[PBEsol] ordered Ga1.5Al0.5NP (#8): bulk modulus B0 = 118 GPa
[r2SCAN] cadmium gallium bismuth selenide CdGa4Bi4Se (#160): volume per atom = 31.5 A^3/atom